DFT results

* rhombohedral Mg2MnGa3 (space group R-3m): r2SCAN mean atomic volume 17 Å³ per atom
* monoclinic HgGa4Sb4Te (space group Cm): HSE06 mean atomic volume 30 Å³ per atom
* Cu9In11Se20 (space group I-4): r2SCAN+rVV10 mean atomic volume 25 Å³ per atom
* hexagonal Ca3GeO5 (space group P6_3mc): r2SCAN mean atomic volume 14 Å³ per atom
* Mg3Rh3Sn (space group R-3m): r2SCAN mean atomic volume 17 Å³ per atom
* rhombohedral Zr5C4N (space group R-3m): r2SCAN mean atomic volume 13 Å³ per atom
* monoclinic Ag2CdGeTe3S (space group Cm): HSE06 mean atomic volume 30 Å³ per atom
* tetragonal Fe7Ni3 (space group P4/mmm): r2SCAN mean atomic volume 11 Å³ per atom